At the r2SCAN+D3(BJ) level, In₂SSe (P2/m, no. 10) shows a mean atomic volume of 28 Å³/atom.
At the PET-OMAD-S (machine-learned potential) level, CaGe₂Y (Amm2, no. 38) shows a compression modulus of 66 GPa.
According to GFN1-xTB (tight binding), AlIn₃P₄ (R3m, no. 160) (+1.5% shear strain between [11-20] and [0001]) has an elastic strain energy of 0.422 meV/atom and a shearing stress (τ) of 0.360 GPa.
At the HSE06 level, AlIn₂O₆Sc (C2/m, no. 12) shows a calculated Eg of 3.2 eV.
At the r2SCAN+rVV10 level, Al₂PtRh (I4̄m2, no. 119) (on the lattice of PtNiAl2) shows a calculated Eg of 0.0 eV.
According to r²SCAN, Cd₃Mg₂S₂Se₃ (R3m, no. 160) (on the lattice of Mg2Zn3S2Se3) (remark: without LO-TO splitting) has a maximum zone-center phonon frequency (no LO-TO splitting) of 432 1/cm.
At the r²SCAN level, Bi₂O₂S (Pnnm, no. 58) shows a mean atomic volume of 18 Å³/atom.
At the GGA-PBEsol level, AgBO₄Zn₂ (I4̄2m, no. 121) shows a CBM effective mass of 0.28 mₑ.